Calculated properties

Within r2SCAN, an isolated sheet of ZrSnSe<sub>4</sub> is found to have a mean density of states in a window of roughly ±0.2 eV centred on E<sub>F</sub> of 0.157 states/eV per atom.
CuAlW<sub>2</sub>O<sub>8</sub> [P2, no. 3] was studied in PBEsol (remark: doubtful), where its directional harmonic mean hole mass ⟨1/m<sub>h</sub>*⟩⁻¹ equals 1.837 m_0.
chalcopyrite ZnGeP2 [I-42d] was studied in PBEsol, where its softest optical mode frequency at q = 0 (negative if unstable) equals 92.66 1/cm.
Within revPBE+D3(BJ), ordered Mg<sub>0.5</sub>Zn<sub>0.5</sub>O [P-6m2, no. 187] (+1.6% uniaxial strain along [0001], other dimensions held) is found to have a softest optical mode frequency at q = 0 (negative if unstable) of 200.2 1/cm.
hexagonal close-packed Sn (at 3 GPa) was studied in SevenNet-0 (machine-learned potential), where its softest optical mode frequency at q = 0 (negative if unstable) equals 34.81 1/cm.
Within PBEsol, cubic antiperovskite Cu<sub>3</sub>PdN (+1.5% biaxial strain in the (110) plane) is found to have a mean atomic volume of 11.4 Å^3/atom.
ScAlO<sub>3</sub> [Cm, no. 8] was studied in mBJ, where its calculated minimum direct band gap equals 5.460 eV.
In6PAs5 [P3m1] (+2.4% biaxial strain in the (0001) plane) was studied in r2SCAN, where its ε<sub>zz</sub> (z normal to the (0001) plane) equals -1.364 %.
Y<sub>3</sub>Al<sub>5</sub>N<sub>8</sub> [Cmm2, no. 35] was studied in TPSS, where its directional harmonic mean hole mass ⟨1/m<sub>h</sub>*⟩⁻¹ equals 0.452 m_0.
Within LDA, wurtzite BN (+1.5% biaxial strain in the (10-10) plane, other dimensions held) is found to have a calculated energy gap of 5.02 eV. Experiment gives unstrained BN (phase not stated) a band gap of 5.9 eV (298 K).
Within AM05, HfWO<sub>5</sub> [Pm, no. 6] (remark: doubtful: the cell's symmetry or starting geometry may have kept it from a lower structure) is found to have a calculated energy gap of 1.57 eV.
Within SevenNet-l3i5 (machine-learned potential), ordered Ta<sub>0.5</sub>Nb<sub>0.5</sub>C [Pmmn, no. 59] is found to have a heat of formation of -0.58 eV atom⁻¹.